Calculations on gadolinium-doped HfO2 in the polar Pca2_1 phase, Gd on 6.25% of cation sites with compensating V_O on 1.56% of O sites (Hf30Gd2O63 SQS supercell, one configuration, matched to the polar phase's (001) plane at +3% biaxial strain, own lowest-energy orientation) with r²SCAN+rVV10 yield a volume per cation site of 34.73 Å³ and a mean in-plane stress (positive if tensile) of 8.2 GPa. Calculations on B on N's site next to Mg on B's site in h-BN (P63/mmc) (at the measured lattice, charge +1, atom: N with 3 B at 1.47 to 1.48 Å and 1 Mg at 2.26 Å, 2.3 Å from the defect) with DFT (r2SCAN) (remark: the vacancy's electrons may be shared out unevenly) yield a Bader charge of N (ground state) of -2.26 e and a change in the Bader charge of N (from the perfect crystal) of -0.04 e. Calculations on a short-circuited Ru(0001)/HfO2(111)/Ru(0001) capacitor with a polar Pca2_1 film (6 cation planes thick, hcp Ru strained to fit the film, abrupt single-domain model, polarization counted from cubic fluorite, with 1 O removed for each outermost cation at its top interface, polarized away from the top interface) with RPBE on r²SCAN+rVV10 geometries (remark: not checked against measurements) yield a shift of the top interface's electron barrier from the stoichiometric interface's of -0.22 eV. Calculations on a C atom (bonded to 3 H and C; one of 6 alike) of intact adsorbed In(acac)3 on surface-hydroxylated (0001) α-Al2O3 (areal density of bridging OH = 15.3 nm⁻²) (at a coverage of 0.73/nm²) with r²SCAN ΔSCF on r²SCAN+rVV10 geometries (remark: its lab check passed, but had no case like this) yield a core-level C 1s binding energy (from the vacuum level of the adsorbate-free surface, calibrated to one measured line) of 289.58 eV. Calculations on a Ga atom (bonded to 6 O; 3.63 Å from the defect) at an O vacancy (charge 0; the missing O was bonded to 2 Ga and 2 Zn; nearest metals Ga at 1.6 Å, Ga at 1.8 Å, Zn at 2.5 Å, Zn at 2.6 Å and Zn at 2.8 Å) in amorphous Ga-Zn-O with Ga:Zn = 2:1 with LAK on r²SCAN geometries (remark: such values missed their lab check; a learned potential made the glass) yield a quadrupole coupling C_Q of ⁷¹Ga of 14.9 MHz. With harmonic transition-state theory on RPBE//rev-vdW-DF2, we obtain for CH3CH2OH* → CH3CHOH* + H* on Ir(111) with 2.5 Me-amd per nm² (1.61 nm² cell, Me-amd: N,N'-dimethylacetamidinate) (remark: any barrier to entering the layer is left out) a log10 of the reaction probability per collision from the gas (300 °C, if the layer doesn't block it) of -14.9. With DFT (r2SCAN), we obtain for hexagonal chromium disilicide (P6_222, No. 180) (C40 crystal, shear plane (11-21), shear direction [1-100], cell otherwise free to relax) a strain normal to the plane (at 21% shear strain) of 4.7 %, a strain normal to the plane (at 24.5% shear strain) of 6.2 % and a strain normal to the plane (at 28% shear strain) of 8.4 %. Calculations on V_Al-mediated Ti_Al diffusion in aluminum arsenide (path: the lowest for long-range travel, charge -2) with DFT (r2SCAN) (remark: it may have changed its form; not checked against measurements) yield a migration barrier at +2% biaxial strain in the (001) plane in the most favourable orientation of 1.600 eV. Calculations on the Al(OH)2(H2O)-AsH2 + H2O2 reaction in water (Al–As bond oxidation, cluster model of AlAs) (with 3 extra water molecules treated explicitly, 1 mol L⁻¹ etchant, oxidation via a multistep mechanism) with ωB97M-V/C-PCM//B3LYP-D4 (remark: this method missed its lab check; the change with temperature is unreliable; the metal has fewer neighbors than in many solids, so may react far more easily than its film; the metal may hold too few waters; ωB97M-V's barriers on metals are below measured ones) yield a log10 of the Eyring rate per bond in s⁻¹ (80 °C, 1 mol/L of etchant) of 3.7. Calculations on a pair made of an interstitial H atom and a Zr atom occupying a Hf lattice site in ferroelectric orthorhombic hafnium oxide (charge -1, C1 symmetry, local vibrational mode: the 3rd highest of 3) with PBEsol at r²SCAN's lattice yield a harmonic wavenumber of 1046 cm-1. Calculations on a Ga atom (bonded to 4 O; 2.09 Å from the defect) at an O vacancy with one H 4.0 Å away (charge +1; as H on metal; the missing O was bonded to 3 Ga; the metals nearest to the vacant site are Ga at 1.7 Å, Ga at 2.1 Å, Ga at 2.4 Å, Ga at 3.0 Å and Ga at 3.4 Å) in amorphous Ga-Zn-O with Ga:Zn = 5:1 with LAK on r²SCAN geometries (remark: such values missed their lab check; a learned potential made the glass; includes a lasting rearrangement of the glass) yield a quadrupole coupling C_Q of ⁷¹Ga of 17.1 MHz. Calculations on the gas-phase ligand-exchange reaction HfH3F + BH3 → HfH4 + BH2F with CCSD(T)//ωB97X-D3(BJ) (remark: not checked against measurements) yield a reaction enthalpy at 298 K of 109.3 kJ/mol. With DFT-PBEsol, we obtain for diffusion of the pair of substitutional Cu and a vacancy on Ta sites along the (0001) twin boundary in WC-type TaN (remark: not checked against measurements) a migration barrier (along [11-20]) of 3.07 eV and a migration barrier (along [-1100]) of 3.07 eV. Calculations on a Li atom occupying a Ga lattice site in monoclinic gallium oxide (charge +1, spin 3/2, on the Ga site with 4 O at a mean 1.84 Å, about Cs symmetry, nucleus: Li with 4 O at 1.81 to 1.93 Å, part of the defect, 1.93 Å from the atom with the most spin) with r²SCAN on HSE06 geometries (remark: the ground state is unsure) yield an isotropic ⁷Li hyperfine coupling a of -3.22 MHz, an axial ⁷Li hyperfine coupling b (A∥ = a + 2b) of -0.61 MHz, a quadrupole coupling eQVzz/h of ⁷Li of 0.17 MHz and a net spin on the atom (in its Voronoi cell) of -0.011 electrons. Calculations on a pair made of a Mg atom occupying a Zr lattice site and a C atom occupying an O lattice site in baddeleyite (zirconia) (charge 0, spin 1, on the O site with 3 Zr at a mean 2.09 Å, about C1 symmetry, nucleus: Zr with 6 O at 2.04 to 2.32 Å and 1 C at 2.52 Å, 2.52 Å from the atom with the most spin) with DD-PBE0 on HSE06 geometries (remark: the isotropic part is numerically unsure by about 3 MHz; the isotropic part lacks core polarization) yield an isotropic ⁹¹Zr hyperfine coupling a of -30.0 MHz. With PBEsol ΔSCF on r²SCAN+rVV10 geometries, we obtain for a C atom (in C6H15InN; bonded to 2 H, N and C) of the adsorbed product of the step O-H* + InMe2(dmp) → O-InMe(dmp)* + CH4 (dmp = 3-dimethylaminopropyl) on hydroxylated wurtzite ZnO(0001) (5.6 bridging OH/nm²) (at a coverage of 0.92/nm²) (remark: its lab check passed, but had no case like this; the slab has an unscreened polarization field; the slab's own field lowers the top's lines by roughly 0.2 eV against the substrate's; the product may have lower forms) a core-level C 1s binding energy (from the vacuum level of the adsorbate-free surface, calibrated to one measured line) of 289.36 eV.